When K migration by the vacancy mechanism in RuTi [Pm-3m] (on Ru's site, paired with a vacancy of Ru) is calculated with RPBE on r²SCAN geometries (remark: not checked against measurements; activation energies built on it missed their lab check), the migration barrier in all three dimensions is 3.82 eV and the energy of the highest solute–vacancy exchange transition state above the lowest-energy solute–vacancy pair is 3.82 eV.
When the etch step CH3F(g) → CH3 (on 1 O) + F (on 2 Sr), with the surface's Ti-O parted (CH3F breaking its C-F bond) on bare tetragonal SrTiO3(001), SrO-ended (1.21 nm² cell) is calculated with ωB97M-V//r²SCAN+rVV10 (remark: not checked against measurements), the adsorption energy of the reactant in the initial state, negative when bound is -0.44 eV and the E(product) − E(separated reactants) is -1.67 eV.
When interstitial H near the interface of orthorhombic Hf0.5Zr0.5O2(100) on amorphous Al2O3 (3.6 Å into the amorphous Al2O3 from interface 1, bonded to 1 O at charge +1, bonded to 2 Al at charge -1) is calculated with HSE (remark: one site in one model; includes a wider rearrangement of the stack; this method missed its lab check; includes rebonding), the ΔQ (+1/-1) is 12.9 amu^½ Å.
We ran DD-PBE0 on r²SCAN+rVV10 geometries on the perovskite compound KTaO3 (epitaxial (111) film at +2% misfit strain, monoclinic Cm) (remark: not checked against measurements) and found that its computed bandgap is 3.8 eV.
We ran ωB97M-V/SMD//B3LYP-D4 on H2O2 oxidation of the Si-Si bond in SiH3-SiH3, a cluster model of silicon, in water (stepwise oxidation mechanism, 4 additional explicit waters, etchant concentration 1 mol/L) (remark: this method missed its lab check) and found that its electronic energy of the reactant complex relative to the isolated reactants is -15.7 kJ mol⁻¹, its electronic energy change from the isolated reactants to the first TS (silicon–oxygen bond formation and 2 hydrogen transfers) is 59.0 kJ mol⁻¹, its electronic energy of the intermediate relative to separated reactants, bond intact is 55.1 kJ mol⁻¹, its ΔE_TS2 vs. isolated reactants, Si-O formation + Si-Si scission + O-O scission + H transfer is 85.4 kJ mol⁻¹ and its relative electronic energy of the product complex (separated reactants set to zero) is -526.0 kJ mol⁻¹.
We ran RPBE on r²SCAN+rVV10 geometries on the SrVO3(001)/wz-GaN(0001)/SrVO3(001) heterostructure in short circuit with SrO electrode termination at both interfaces (8 cation monolayers, cubic SrVO3 perovskite epitaxially strained to the film, atomically sharp interfaces, single domain) (remark: not checked against measurements; an electrode reconstructed; sensitive to spin; carriers spilled into the film in r2SCAN+rVV10, so barriers and fields reflect a pinned band edge, not the interface) and found that its out-of-plane electric field in the film (negative when opposite to the polarization) is -15.5 MV/cm.
We ran r²SCAN on HSE06 geometries on the complex formed by a P substitutional on Si and a F substitutional on O in zircon-type HfSiO4 (charge +1, spin 1/2, about Cs symmetry, nucleus: O with 1 Si at 1.64 Å and 2 Hf at 2.13 to 2.28 Å, 2.78 Å from the atom with the most spin, mean of 2 alike) (remark: this charge is never the stable one) and found that its ¹⁷O quadrupolar coupling constant CQ is -2.55 MHz and its local spin population from Voronoi analysis is 0.054 electrons.
When a P substitutional on Se in zinc-blende ZnSe [F-43m] (defect charge -1, carrier-phonon scattering not included) is calculated with PBEsol (partly with r²SCAN force constants) + T-matrix and Boltzmann transport (remark: the same calculation in r2SCAN missed its lab check on dopants that give free carriers; the defect's scattering is probably a little low), the κ_lat(300 K) at a defect concentration of 1×10¹⁷ cm⁻³ is 18.2 W m-1 K-1, the κL at 300 K with 1 × 10¹⁸ defects/cm³ is 18.1 W m-1 K-1, the lattice thermal conductivity (LTC) with 1 × 10^19 defects/cm^3 at T = 300 K is 17.9 W m-1 K-1, the lattice thermal conductivity at 300 K for a defect concentration of 1 × 10²⁰ cm⁻³ is 16.4 W m-1 K-1 and the κ_lat(300 K) at a defect concentration of 1×10²¹ cm⁻³ is 11.2 W m-1 K-1.
When the reaction SiH3* + H* → SiH4(g) (recombinative desorption) at two neighbouring top atoms (Al-SiH3 and Al-H) on H-precovered AlN(0001), reaction site excepted (θ_H = 0.75 ML, cell area 1.00 nm²) is calculated with RPBE//r²SCAN+rVV10 (remark: not checked against measurements), the energy of reaction to the separated products is 2.24 eV.
We ran LAK on r²SCAN geometries on a Ga atom (bonded to 4 O; 2.35 Å from the defect) at interstitial H (charge -1; as a hydroxyl; nearest metals Ga at 2.3 Å, Ga at 2.4 Å, Ga at 2.6 Å, Ga at 2.7 Å and Ga at 2.8 Å) in amorphous In-Ga-Zn oxide (In:Ga:Zn = 1:4:1) (remark: such values missed their lab check; a learned potential made the glass; metals trap two of the electrons, and in HSE06 such forms are almost never as stable as charge +1; includes a lasting rearrangement of the glass) and found that its ⁷¹Ga C_Q is 21.9 MHz.
We ran r²SCAN+rVV10 on the reaction Si(OEt)4 → Si(OEt)3* + OEt* (dissociative adsorption) on bare Si(100) in the buckled-dimer p(2×2) phase (A_cell = 1.18 nm²) (remark: its k-points omit Γ, so the gap may be too wide) and found that its highest occupied orbital energy E_HOMO of the unreacted slab (vacuum level at zero) is -5.35 eV and its lowest unoccupied orbital energy of the unreacted slab on the vacuum scale is -4.91 eV.
When (K,Ta)-substituted perovskite BaTiO3 with 4 K_Ba and 4 Ta_Ti in a 8-f.u. cell (single special quasirandom structure, zero stress, SG Cc, pseudocubic a ≤ b ≤ c, monodomain, 0 K, clamped) is calculated with LDA (remark: the same calculation in r2SCAN+rVV10 missed its lab check; the cell is polar, so this may be a frozen ferroelectric's response), the secant permittivity along a between ±1 MV/cm is 92.8, the P_ind at 1 MV/cm along the less polarizable of +a and −a is 7.48 μC cm⁻², the energy storage density (ESD) at 1 MV/cm in the stiffer of the ±a directions is 3.44 J/cm³, the polarization change ΔP along a under 1 MV/cm applied in the dielectrically softer sense is 8.78 μC cm⁻² and the energy storage density at 1 MV/cm along the a axis, in the softer sense is 4.06 J/cm³.
When gaseous Ge(hmds)2 (name: bis(bis(trimethylsilyl)amido)germanium) is calculated with ωB97M-V//ωB97X-D3(BJ) (remark: not checked against measurements), the IP_vert is 7.79 eV, the adiabatic ionization energy (AIE) is 7.16 eV, the vertical electron affinity (VEA) is 0.18 eV, the EA_ad is 0.82 eV and the negative-ion vertical detachment energy is 1.31 eV.
We ran HSE06 on r²SCAN geometries on a Ga atom (bonded to 4 O; 2.54 Å from the defect) at interstitial H (charge +1; as a hydroxyl; nearest metals Zn at 2.4 Å, Ga at 2.5 Å, Zn at 2.6 Å, Zn at 2.6 Å and Zn at 2.8 Å) in amorphous Ga-Zn-O with Ga:Zn = 1:5 (remark: such values missed their lab check; a learned potential made the glass; includes a lasting rearrangement of the glass) and found that its ⁷¹Ga C_Q is -15.5 MHz.
We ran r²SCAN+rVV10//rev-vdW-DF2 on Rh(acac)(cod) adsorbed on Rh(211) precovered with 1.1 acac per nm² (1.78 nm² cell, acac: acetylacetonate, cod: 1,5-cyclooctadiene) (remark: the same calculation in rev-vdW-DF2 missed its lab check on clean surfaces; the slab's lower magnetic state isn't used) and found that its surface binding energy of the adsorbate, Eb (negative if bound) is -4.20 eV and its adsorption energy difference from the bare surface (positive if weaker) is 0.06 eV.
When the elementary step SiH3Cl* → SiH2Cl* + H* on the Ni/Si-terminated NiSi(111) surface precovered by 1.9 acac nm⁻² (1.54 nm² cell, acac: acetylacetonate) is calculated with r²SCAN+rVV10//rev-vdW-DF2 (remark: not checked against measurements), the energy of reaction with all species adsorbed separately is -1.18 eV.
When gaseous Mo(OOH)Br3 is calculated with PW6B95-D3(BJ)//ωB97X-D3(BJ) (remark: the singlet is spin-contaminated, so the true gap may be twice this), the spin-state splitting (singlet minus triplet) is 30.7 kJ mol⁻¹.
When a single ZrOI2 sheet adopting the NbOI2 crystal structure (optimized from a polar starting geometry) is calculated with HSE06 on r²SCAN+rVV10 geometries (remark: not checked against measurements; it has no polar well), the computed bandgap is 1.9 eV.
When vacancy-mediated La diffusion in Pd2 Si1 [P-62m] (on the Pd sublattice, in a pair with one Pd vacancy) is calculated with r²SCAN (remark: not checked against measurements; the host rearranges differently round the pair and the lone vacancy), the Eb(solute–vacancy), with Eb > 0 for attraction is 0.66 eV.
We ran rev-vdW-DF2 on subsurface interstitial B under the Ru(10-10) surface (1.4 B atoms/nm², most stable site up to 2.15 Å deep) (remark: a host atom moved far off its site) and found that its B vibrational frequency (lowest of three modes, frozen lattice) is 373 cm⁻¹, its intermediate frequency among the three frozen-host vibrational modes of the boron atom is 386 cm⁻¹ and its largest of the three boron vibration frequencies in the rigid-lattice approximation is 650 cm⁻¹.
When an ordered monolayer of the aminosilane C22H49NSi (O-H* + R-SiMe2(NMe2) → O-SiMe2R* + HNMe2, R = octadecyl) on SiO2(0001) (α-quartz, 9.7 geminal SiOH/nm²) (surface density 3.25 molecules per nm², 2 in each cell) is calculated with r²SCAN+rVV10 on rev-vdW-DF2 geometries (remark: not checked against measurements), the reaction energy per molecule relative to the uncoated surface and gas-phase molecules (negative = favorable) is -1.60 eV.
When the reaction HF(g) → F(surface) + 1/2 H2(g) on W(110) + 0.5 ML O (2×1, 3-fold hollow) + 14.2 F(ads) per nm² (1.13 nm² slab cell) is calculated with rev-vdW-DF2//r²SCAN+rVV10 (remark: r2SCAN+rVV10 missed its lab check; a rebuilt layer, which a real surface needn't reach), the ΔEr averaged over coverage from 0 to this value is -0.70 eV.
When Ca on Sn's site in rutile SnO2 [P42/mnm] (charge 0, spin 1, about C2v symmetry, nucleus: Sn with 6 O at 2.04 to 2.07 Å, 4.73 Å from the atom with the most spin, mean of 4 alike) is calculated with PBEsol on HSE06 geometries, the local spin population from Voronoi analysis is -0.001 electrons.
When a Sb substitutional on Ga in zinc-blende GaAs (global-minimum configuration found for each charge state) is calculated with HSE, the isotropic elastic dipole in charge state +2 with the Fermi level at the VBM (positive for lattice expansion) is 7.2 eV.